With HSE06 + Boltzmann transport with a constant mean free path, we obtain for ReCoB (space group Pnma) (r2SCAN-relaxed structure, b < a < c) (remark: the same calculation in r2SCAN missed its lab check; a component's sign depends on the scattering that is assumed; so anisotropic that a polycrystal's value can lie far from the mean) an ordinary Hall coefficient R0 at 295 K in a weak field parallel to a (negative for electron-like carriers) of -1.88 ×10⁻¹⁰ m³/C, a low-field Hall coefficient R0 for H ∥ b at T = 295 K of -4.25 ×10⁻¹⁰ m³/C, an ordinary Hall coefficient R0 in the low-field limit (T = 295 K, H ∥ c, negative for electrons) of 3.36 ×10⁻¹⁰ m³/C and an ordinary Hall effect (OHE) coefficient averaged over orientations at 295 K (weak field, negative for electrons) of -0.920 ×10⁻¹⁰ m³/C.
With PBEsol + Boltzmann transport with a constant mean free path, we obtain for HfMo2 (space group P63/mmc) (geometry optimized at the r²SCAN level) (remark: the same calculation in r2SCAN missed its lab check) an ordinary Hall coefficient R0 at 295 K in a weak field parallel to a (negative for electron-like carriers) of -1.35 ×10⁻¹⁰ m³/C, an ordinary Hall coefficient R0 in the low-field limit (T = 295 K, H ∥ c, negative for electrons) of 5.30 ×10⁻¹⁰ m³/C and an ordinary Hall effect (OHE) coefficient averaged over orientations at 295 K (weak field, negative for electrons) of 0.863 ×10⁻¹⁰ m³/C.
With r²SCAN+SOC + Boltzmann transport with a constant relaxation time, we obtain for CsCl-type ZrRu (geometry optimized at the r²SCAN level) (remark: the same calculation in r2SCAN missed its lab check on Hall coefficients for a constant mean free path) an ordinary Hall coefficient R0 in the weak-field limit at 295 K (negative for electron-like carriers) of 3.39 ×10⁻¹⁰ m³/C.
With r²SCAN + Boltzmann transport with a constant relaxation time, we obtain for LaRu4P12 (space group Im-3) (geometry optimized at the r²SCAN level) (remark: this method missed its lab check on Hall coefficients for a constant mean free path) an ordinary Hall coefficient R0 in the weak-field limit at 295 K (negative for electron-like carriers) of 4.03 ×10⁻¹⁰ m³/C.
With PBEsol + Boltzmann transport with a constant mean free path, we obtain for rubidium hexabromoantimonate(IV) (space group Fm-3m) (geometry optimized at the r²SCAN level) (remark: the same calculation in r2SCAN missed its lab check; without dispersion, so weakly bound layers or chains may lie too far apart) an ordinary Hall coefficient R0 in the weak-field limit at 295 K (negative for electron-like carriers) of -5.55 ×10⁻¹⁰ m³/C.
Calculations on NaBa2O (space group Cmme) (r2SCAN structure, axes a < c < b) with r²SCAN+SOC + Boltzmann transport with a constant mean free path (remark: the same calculation in r2SCAN missed its lab check; without dispersion, so weakly bound layers or chains may lie too far apart) yield an ordinary Hall coefficient R0 at 295 K in a weak field parallel to a (negative for electron-like carriers) of 6.03 ×10⁻¹⁰ m³/C, a low-field Hall coefficient R0 for H ∥ b at T = 295 K of -5.90 ×10⁻¹⁰ m³/C, an ordinary Hall coefficient R0 in the low-field limit (T = 295 K, H ∥ c, negative for electrons) of -5.05 ×10⁻¹⁰ m³/C and an ordinary Hall effect (OHE) coefficient averaged over orientations at 295 K (weak field, negative for electrons) of -1.64 ×10⁻¹⁰ m³/C.
With PBEsol + Boltzmann transport with a constant mean free path, we obtain for C54 titanium disilicide (crystal structure from r²SCAN, cell edges a, b, c in order of increasing length) (remark: the same calculation in r2SCAN missed its lab check; the mean Hall coefficient's sign depends on the scattering that is assumed) an ordinary Hall coefficient R0 at 295 K in a weak field parallel to a (negative for electron-like carriers) of 2.02 ×10⁻¹⁰ m³/C, a low-field Hall coefficient R0 for H ∥ b at T = 295 K of 1.66 ×10⁻¹⁰ m³/C, an ordinary Hall coefficient R0 in the low-field limit (T = 295 K, H ∥ c, negative for electrons) of 2.18 ×10⁻¹⁰ m³/C and an ordinary Hall effect (OHE) coefficient averaged over orientations at 295 K (weak field, negative for electrons) of 1.96 ×10⁻¹⁰ m³/C.
Calculations on C14 HfAl2 (space group P63/mmc) (r2SCAN structure) with PBEsol + Boltzmann transport with a constant mean free path (remark: the same calculation in r2SCAN missed its lab check; a component's sign depends on the scattering that is assumed) yield an ordinary Hall coefficient R0 at 295 K in a weak field parallel to a (negative for electron-like carriers) of 6.96 ×10⁻¹⁰ m³/C, an ordinary Hall coefficient R0 in the low-field limit (T = 295 K, H ∥ c, negative for electrons) of 4.29 ×10⁻¹⁰ m³/C and an ordinary Hall effect (OHE) coefficient averaged over orientations at 295 K (weak field, negative for electrons) of 6.07 ×10⁻¹⁰ m³/C.
Calculations on MgIn3 (space group Pm-3m) (geometry optimized at the r²SCAN level) with r²SCAN+SOC + Boltzmann transport with a constant mean free path (remark: the same calculation in r2SCAN missed its lab check; the mean Hall coefficient's sign depends on the scattering that is assumed) yield an ordinary Hall coefficient R0 in the weak-field limit at 295 K (negative for electron-like carriers) of 0.156 ×10⁻¹⁰ m³/C.
With r²SCAN+SOC + Boltzmann transport with a constant relaxation time, we obtain for Hf5NiSn3 (space group P63/mcm) (geometry optimized at the r²SCAN level) (remark: the same calculation in r2SCAN missed its lab check on Hall coefficients for a constant mean free path; a component's sign depends on the scattering that is assumed; so anisotropic that a polycrystal's value can lie far from the mean) an ordinary Hall coefficient R0 at 295 K in a weak field parallel to a (negative for electron-like carriers) of -2.36 ×10⁻¹⁰ m³/C, an ordinary Hall coefficient R0 in the low-field limit (T = 295 K, H ∥ c, negative for electrons) of -11.1 ×10⁻¹⁰ m³/C and an ordinary Hall effect (OHE) coefficient averaged over orientations at 295 K (weak field, negative for electrons) of -5.28 ×10⁻¹⁰ m³/C.
Calculations on γ''-NbNi3 (space group I4/mmm) (geometry optimized at the r²SCAN level) with HSE06 + Boltzmann transport with a constant mean free path (remark: the same calculation in r2SCAN missed its lab check) yield an ordinary Hall coefficient R0 at 295 K in a weak field parallel to a (negative for electron-like carriers) of 1.16 ×10⁻¹⁰ m³/C, an ordinary Hall coefficient R0 in the low-field limit (T = 295 K, H ∥ c, negative for electrons) of 0.589 ×10⁻¹⁰ m³/C and an ordinary Hall effect (OHE) coefficient averaged over orientations at 295 K (weak field, negative for electrons) of 0.970 ×10⁻¹⁰ m³/C.
Calculations on Li2IrIn (space group F-43m) (r2SCAN structure) with HSE06 + Boltzmann transport with a constant relaxation time (remark: the same calculation in r2SCAN missed its lab check on Hall coefficients for a constant mean free path; the mean Hall coefficient's sign depends on the scattering that is assumed) yield an ordinary Hall coefficient R0 in the weak-field limit at 295 K (negative for electron-like carriers) of 0.511 ×10⁻¹⁰ m³/C.
With r²SCAN + Boltzmann transport with a constant mean free path, we obtain for Sc4Ru7Ge6 (space group Im-3m) (geometry optimized at the r²SCAN level) (remark: this method missed its lab check; the mean Hall coefficient's sign depends on the scattering that is assumed; the bands' parts of the mean Hall coefficient nearly cancel, so unequal scattering could change even its sign) an ordinary Hall coefficient R0 in the weak-field limit at 295 K (negative for electron-like carriers) of 1.35 ×10⁻¹⁰ m³/C.
With HSE06 + Boltzmann transport with a constant mean free path, we obtain for KGa (space group Pnma) (r2SCAN structure, axes b < c < a) (remark: the same calculation in r2SCAN missed its lab check; this method found a gap on its coarse mesh, which may be false; the mean Hall coefficient's sign depends on the scattering that is assumed; may not be converged; so anisotropic that a polycrystal's value can lie far from the mean; numerically unsure, as it hardly conducts in one direction) an ordinary Hall coefficient R0 at 295 K in a weak field parallel to a (negative for electron-like carriers) of -7.89 ×10⁻¹⁰ m³/C, a low-field Hall coefficient R0 for H ∥ b at T = 295 K of -65.4 ×10⁻¹⁰ m³/C, an ordinary Hall coefficient R0 in the low-field limit (T = 295 K, H ∥ c, negative for electrons) of 22.9 ×10⁻¹⁰ m³/C and an ordinary Hall effect (OHE) coefficient averaged over orientations at 295 K (weak field, negative for electrons) of -16.8 ×10⁻¹⁰ m³/C.
Calculations on Hf2CoP (space group P21/m) (r2SCAN structure, axes b < a < c) with r²SCAN + Boltzmann transport with a constant mean free path (remark: this method missed its lab check; the bands' parts of the mean Hall coefficient nearly cancel, so unequal scattering could change even its sign) yield an ordinary Hall effect (OHE) coefficient averaged over orientations at 295 K (weak field, negative for electrons) of 0.417 ×10⁻¹⁰ m³/C.
With PBEsol + Boltzmann transport with a constant relaxation time, we obtain for ScZn2 (space group P63/mmc) (geometry optimized at the r²SCAN level) (remark: the same calculation in r2SCAN missed its lab check on Hall coefficients for a constant mean free path) an ordinary Hall coefficient R0 at 295 K in a weak field parallel to a (negative for electron-like carriers) of -1.03 ×10⁻¹⁰ m³/C, an ordinary Hall coefficient R0 in the low-field limit (T = 295 K, H ∥ c, negative for electrons) of -0.645 ×10⁻¹⁰ m³/C and an ordinary Hall effect (OHE) coefficient averaged over orientations at 295 K (weak field, negative for electrons) of -0.900 ×10⁻¹⁰ m³/C.